{"compound": "MoCl3F + HF → MoCl2F2 + HCl (gas-phase protonolysis)", "method": "CCSD(T)//ωB97X-D3(BJ)", "remark": "the same calculation in ωB97M-V missed its lab check on activation energies; its basis overbinds saddles with such heavy atoms, so the barrier is probably too low", "ΔH‡(298 K) relative to separated reactants on the triplet surface [kJ/mol]": 40.4}
{"compound": "SiF4 + CH3C(O)OH → SiF3OC(CH3)(O) + HF (gas-phase protonolysis)", "method": "PW6B95-D3(BJ)//ωB97X-D3(BJ)", "remark": "the same calculation in ωB97M-V missed its lab check on activation energies; the saddle lies below the separated products; part of the path wasn't followed, so the barrier may be higher", "enthalpy barrier at 298 K with respect to the free reactants on the singlet potential energy surface [kJ/mol]": 35.2}
{"compound": "the gas-phase abstraction Ta(N(CH3)2)5 + CH3 → Ta(CH3NCH2)(N(CH3)2)4 + CH4", "method": "ωB97M-V//ωB97X-D3(BJ)", "remark": "this method missed its lab check on activation energies", "enthalpy barrier at 298 K with respect to the free reactants on the doublet potential energy surface [kJ/mol]": 31.5}
{"compound": "gas-phase ligand-exchange reaction Ga(CH3)3 + GeH4 → GaH(CH3)2 + GeH3CH3", "method": "PBE0-D3(BJ)//ωB97X-D3(BJ)", "remark": "not checked against measurements", "enthalpy barrier at 298 K with respect to the free reactants on the singlet potential energy surface [kJ/mol]": 121.2}
{"compound": "gas-phase metathesis of Nb(CH3)3Cl2 with SiH3N(CH3)2 to form Nb(N(CH3)2)(CH3)2Cl2 and SiH3CH3", "method": "r2SCAN-D4//ωB97X-D3(BJ)", "remark": "not checked against measurements", "enthalpy barrier at 298 K with respect to the free reactants on the singlet potential energy surface [kJ/mol]": 82.6}
{"compound": "Ta(CH3O)2(CH3)Cl2 + CH3OH → Ta(CH3O)3Cl2 + CH4 (gas-phase protonolysis)", "method": "r2SCAN-D4//ωB97X-D3(BJ)", "remark": "the same calculation in ωB97M-V missed its lab check on activation energies", "enthalpy barrier at 298 K with respect to the free reactants on the singlet potential energy surface [kJ/mol]": -9.2}
{"compound": "the gas-phase oxidative addition Rh(Me-amd)(CO)2 + CH3CH2I → Rh(Me-amd)(C2H5)I(CO)2", "system": "Me-amd: N,N'-dimethylacetamidinate", "method": "ωB97M-V//ωB97X-D3(BJ)", "remark": "this method missed its lab check on activation energies; backside and radical paths weren't searched", "enthalpy barrier at 298 K with respect to the free reactants on the singlet potential energy surface [kJ/mol]": 161.7}
{"compound": "the gas-phase abstraction SiH(CH3)3 + NH2 → SiH(CH2)(CH3)2 + NH3", "method": "PW6B95-D3(BJ)//ωB97X-D3(BJ)", "remark": "the same calculation in ωB97M-V missed its lab check on activation energies", "enthalpy barrier at 298 K with respect to the free reactants on the doublet potential energy surface [kJ/mol]": 24.4}